Within PBEsol, In2SbAsSn2S2 (Pm, #6) is found to have a mean atomic volume of 28.1 Å^3/atom.

the (010) CaLa2ZrO6 surface (P2_1/c, #14) (9.0 Å film) was studied in HSE06, where its calculated direct gap Eg,dir equals 4.579 eV.

Within BEEF-vdW, the (101) Ti5RhCo4 surface (P4/mmm, #123) (11.5 Å film) is found to have a net magnetization of 0.19 Bohr magnetons per atom.

Pd7Cu4Ga (P-3m1, #164) was studied in PET-OMAD-S (machine-learned potential), where its ΔHf equals -0.22 eV atom⁻¹.